{"compound": "a-InGaZnO₄ cooled at a rate of 3 × 10¹² K/s", "system": "nearest metal to an H on metal at interstitial H (charge -1)", "method": "HSE06 ΔSCF on r2SCAN geometries", "remark": "not checked against measurements; a learned potential made the glass; without the cell's charged background, about 0.2 eV higher per unit of positive charge; some sites include a lasting rearrangement of the glass; most sites probably have a lower form", "ΔBE(Zn 2p) vs. the defect-free film's Zn mean, avg. of the 6 sites bonded to 4 O + 1 H [eV]": -0.06}
{"compound": "scission of surface-bound Mo(CO)₆ into surface-bound Mo(CO)₅ and CO on Mo(321) predosed with H to 10.8 atoms/nm²", "system": "cell cross-section 1.67 nm^2", "method": "rev-vdW-DF2", "remark": "this method missed its lab check on clean surfaces' barriers; the saddle has no imaginary mode on a rigid slab", "transition-state energy relative to the gas-phase reactant [eV]": -3.61}
{"compound": "monoclinic hafnium(IV) oxide", "space_group": "P2₁/c", "system": "Fᵢ–Ba_Hf center, charge 0, spin 1/2, about C1 symmetry, nucleus: F with 3 Hf at 2.17 to 2.66 Å, 2 O at 2.27 to 2.37 Å and 1 Ba at 2.40 Å, part of the defect, 3.02 Å from the atom with the most spin", "method": "HSE", "remark": "a lower, rearranged state exists; in a test radical the isotropic part was over 25% off the all-electron value", "principal value of A(¹⁹F) with the smallest magnitude [MHz]": 1.79, "intermediate-magnitude principal value of the ¹⁹F hyperfine tensor [MHz]": -3.54, "¹⁹F hyperfine A-tensor eigenvalue with the largest absolute value [MHz]": -5.55, "core spin-polarization component of the ¹⁹F isotropic HFCC [MHz]": -0.53}
{"compound": "reaction AlH3(N(CH3)3)* → AlH3* + N(CH3)3* on Al/Ir-terminated IrAl(110) precovered with 2.9 PF3 per nm²", "system": "cell cross-section 1.02 nm^2", "method": "optB88-vdW//rev-vdW-DF2", "remark": "the same calculation in rev-vdW-DF2 missed its lab check on clean surfaces' barriers; only an estimate, as no saddle converged", "transition-state energy relative to the gas-phase reactant [eV]": -2.30, "ΔΔE_TS (covered − clean, each vs. gas phase) [eV]": 0.31}